Relaxed structures from a DFT study of the gas-phase oxidative addition Ru(CH2CHCH2)2 + CH3OH → RuH(CH2CHCH2)2(CH3O)

They can include metastable forms and fragments. Learned potentials proposed many of the starting structures.

A free molecule (7 C, 14 H, 1 O and 1 Ru atoms, singlet), relaxed in ωB97X-D3(BJ):
23
pbc="F F F"
Ru 0.148 -0.024 0.061
C -1.842 0.656 -0.466
H -2.534 -0.031 -0.96
H -1.665 1.601 -0.991
C -1.701 0.612 0.937
H -2.221 -0.134 1.544
C -0.623 1.368 1.47
H -0.38 2.335 1.008
H -0.386 1.298 2.536
C 0.596 -1.17 1.859
H 0.549 -2.238 1.629
H 0.102 -0.896 2.797
C 1.756 -0.442 1.463
H 2.075 0.448 2.014
C 2.259 -0.711 0.186
H 2.192 -1.717 -0.238
H 2.997 -0.045 -0.268
C -0.187 0.092 -2.934
H 0.432 0.084 -3.851
H -0.877 0.956 -3.009
H -0.803 -0.826 -2.937
O 0.649 0.17 -1.813
H -0.536 -1.389 -0.036

The reactants' complex (7 C, 14 H, 1 O and 1 Ru atoms, singlet), relaxed in ωB97X-D3(BJ):
23
pbc="F F F"
Ru -0.408 0.109 0.344
C -0.796 -2.005 0.215
H -0.305 -2.683 -0.493
H -1.892 -2.108 0.251
C -0.115 -1.659 1.419
H 0.923 -1.972 1.58
C -0.705 -0.668 2.261
H -0.155 -0.325 3.144
H -1.8 -0.665 2.39
C 0.016 2.224 0.647
H 0.099 2.718 -0.334
H -0.509 2.826 1.397
C 1.067 1.37 1.073
H 1.316 1.268 2.134
C 1.604 0.455 0.1
H 2.335 -0.289 0.44
H 1.809 0.827 -0.916
C -0.375 -0.228 -2.8
H -0.89 -1.181 -2.629
H -0.653 0.174 -3.787
H 0.712 -0.395 -2.747
O -0.808 0.659 -1.761
H -0.47 1.548 -1.927
